crystal, symmetry, case, functional, result
In5GaTe2Se4, -, "sheet, -3% biaxial strain in its plane", PBEsol, me* 0.18 m_0
trigonal B2NP, P3m1, -, PET-OMat-S (machine-learned potential), bulk elastic modulus 214 GPa